DFT results

Crystal & Functional & Remark & Refractive index (1550 nm) \\
\hline
amorphous Sb46Ge5Te31Se18 & r2SCAN with HSE06's shift & a learned potential made the glass & 5.020 \\
melt-quenched amorphous Ge34Sb20Se46 & r2SCAN with HSE06's shift & a learned potential made the glass & 3.924 \\
melt-quenched amorphous Sb39Se26Sn6Te29 & r2SCAN with HSE06's shift & a learned potential made the glass & 4.594 \\
melt-quenched amorphous As24Ge5Sb5Se66 & r2SCAN with HSE06's shift & a learned potential made the glass & 2.771 \\
amorphous Ge28Te45S17Se10 & r2SCAN with HSE06's shift & a learned potential made the glass & 3.304 \\
amorphous Ge40Te35S25 & r2SCAN with HSE06's shift & a learned potential made the glass & 3.663 \\
amorphous Sb34Ge31Te35 & r2SCAN with HSE06's shift & a learned potential made the glass & 5.149 \\
melt-quenched amorphous Ge37Sb29Se34 & r2SCAN with HSE06's shift & a learned potential made the glass & 4.460 \\